First-principles data

P2_13 CoSi(111) contact to R-3m La2GeI2(0001); r2SCAN+rVV10 with HSE06 band edges (remark: this method failed a lab check: a barrier's change between two metals on one substrate); electron Schottky barrier -0.06 eV; hole Schottky barrier 0.69 eV
Pm-3m MgAu(111) contact to C222_1 BaNb2O6(021); r2SCAN+rVV10 with HSE06 band edges (remark: this method failed a lab check: a barrier's change between two metals on one substrate); electron Schottky barrier 0.25 eV; hole Schottky barrier 4.09 eV
Cu(111) on HfO2(101) (tetragonal zirconia structure); r2SCAN+rVV10 with HSE06 band edges; electron Schottky barrier 2.35 eV
amorphous Hf0.6Zr0.4O2 on InGaAs2; r2SCAN with hybrid band edges, after melting in r2SCAN (remark: this method failed its lab check); conduction-band offset ΔEc (barrier for electrons) 2.59 eV; valence-band offset ΔEv (barrier for holes) 2.687 eV
film of CuPd(110) on NaF(001); r2SCAN+rVV10 with HSE06 band edges; electron Schottky barrier 4.45 eV
Pm-3n V3Sb(110) contact to P-4m2 Ga2AsP(100) [zincblende (110)]; r2SCAN+rVV10 with HSE06 band edges (remark: this method failed a lab check: a barrier's change between two metals on one substrate); electron Schottky barrier 1.30 eV; hole Schottky barrier 0.46 eV
film of Sn(100) on YF3(010); r2SCAN+rVV10 with HSE06 band edges; electron Schottky barrier 3.77 eV
NbCo2/α-Ga2O3(0001) stack; r2SCAN with HSE06 band edges (remark: this method failed its lab check); electron Schottky barrier 0.82 eV; hole Schottky barrier 3.80 eV
PdSi/Si(110) stack, with Be segregation; r2SCAN with HSE06 band edges (remark: this method failed its lab check); electron Schottky barrier 0.61 eV; hole Schottky barrier 0.51 eV
Au(111) on BaO-ended BaZrO3(001) (cubic perovskite structure); r2SCAN+rVV10 with HSE06 band edges; electron Schottky barrier 3.13 eV
monolayer SnS in contact with TaS2; r2SCAN+rVV10 with HSE06 band edges (remark: this method failed a lab check: a barrier's change between two contacts, against spectra); electron Schottky barrier 1.899 eV; hole Schottky barrier 0.238 eV
LaIr5/CdTe(110) stack; r2SCAN with HSE06 band edges (remark: this method failed its lab check); electron Schottky barrier -0.08 eV; hole Schottky barrier 1.32 eV
AuCu3 on β-Ga2O3(100); r2SCAN with HSE06 band edges (remark: this method failed its lab check); electron Schottky barrier 0.87 eV; hole Schottky barrier 3.31 eV
Ti2Ga/InGaP2(110) stack; r2SCAN with HSE06 band edges (remark: this method failed its lab check); electron Schottky barrier 0.84 eV; hole Schottky barrier 0.89 eV
Fm-3m TaC(100) contact to Pnma YScO3(001); r2SCAN+rVV10 with HSE06 band edges (remark: this method failed a lab check: a barrier's change between two metals on one substrate); electron Schottky barrier 2.57 eV; hole Schottky barrier 3.73 eV
Ti5Si3/diamond(001) stack; r2SCAN with HSE06 band edges (remark: this method failed its lab check); electron Schottky barrier 3.85 eV; hole Schottky barrier 1.45 eV